Simulation summary

According to r2SCAN+rVV10, non-polar orthorhombic (Pbcn) Hf0.75Zr0.25O2 with Ge on 6.25% of the cation sites (stress-free, one quasi-random Hf23Zr7Ge2O64 cell) (remark: not checked against measurements) has an energy relative to the polar o-phase (Pca2_1) of 34.7 meV per formula unit.

According to ωB97M-V//r2SCAN+rVV10, the reaction O-Ta(NMe2)4* + O3 → O-Ta(NMe2)3(NMeCH2-OOOH)* (oxidant's insertion; following O-H* + Ta(NMe2)5 → O-Ta(NMe2)4* + HNMe2; the grafted Ta is bonded to one O of the surface) on α-cristobalite SiO2(101) surface with a single-silanol density of 4.9 nm⁻² (surface cell area 1.63 nm²) (remark: not checked against measurements) has an energy of the product relative to the separated reactants of -2.59 eV.

At the LAK on r2SCAN geometries level, an O atom (bonded to 3 In and 1 Ga; 3.72 Å from the defect) at interstitial H (charge +1; as a hydroxyl; nearest metals Ga at 2.4 Å, In at 2.6 Å, In at 2.7 Å, In at 2.9 Å and In at 3.1 Å) in amorphous In-Ga-O with In:Ga = 3:1 (remark: such values missed their lab check; a learned potential made the glass) shows a nuclear quadrupole coupling constant C_Q of ¹⁷O of 2.14 MHz.

At the harmonic transition-state theory on optB88-vdW//rev-vdW-DF2 level, the elementary step Co(CH3C(O)CC(CH3)O)(ads) → Co(ads) + CH3C(O)CC(CH3)O(ads) on the mixed Co/Si-terminated CoSi2(110) surface (remark: the same calculation in rev-vdW-DF2 missed its lab check on barriers; the barrier may be too low, as DFT didn't follow the whole path) shows a decadic logarithm of the forward rate coefficient in s⁻¹ at 200 °C of 9.3, a decadic logarithm of the forward rate coefficient in s⁻¹ at 300 °C of 9.9 and a decadic logarithm of the forward rate coefficient in s⁻¹ at 400 °C of 10.3.

According to r2SCAN+rVV10, the band of the Ga-N stretch of NH2 bonded to Ga (one mode per cell) at the reacting site after the step N-H* + SiMe3(NMe2) → N-SiMe3* + HNMe2 on GaN(10-10) with all Ga on-top sites singly occupied by NH2 and all N on-top sites by H (1.0 nm² supercell) (remark: the product may have lower forms) has a bond length averaged over the stretching bonds of 1.889 Å and an interatomic force constant along the bond axis, from the Cartesian Hessian of 13.5 eV/Å².

At the BEEF-vdW on rescaled rev-vdW-DF2 geometries level, substitutional In at the Ni site 1.4 Å below the Al-terminated NiAl(100) surface (In moves off-site on relaxation) (remark: the same calculation in rev-vdW-DF2 missed its lab check on pure metals; metastable, as the impurity lies over 1 eV lower away from the site) shows an E_seg (vs. equivalent site 4.3 Å deep, negative when this site is preferred) of -0.87 eV.

According to rev-vdW-DF2, BH3 adsorbed on F-precovered Ir(211) with 14.6 F atoms per nm² (1.09 nm² surface supercell) (remark: this method missed its lab check on clean surfaces; the layer rearranges into a higher form than its reference, and a lower one may exist; an adsorbed state may be short-lived; the layer has a lower arrangement that the search missed) has a weakening of adsorption relative to the clean surface (positive if weaker) of 0.74 eV.

According to r2SCAN+rVV10//rev-vdW-DF2, SiClI3* dissociation to SiI3* and Cl* on Mo/Si-terminated t-MoSi2(110) (remark: the same calculation in rev-vdW-DF2 missed its lab check) has a reaction barrier measured from the adsorbed reactant of 0.57 eV and an E_a,app (from the gas-phase reactant) of -2.43 eV.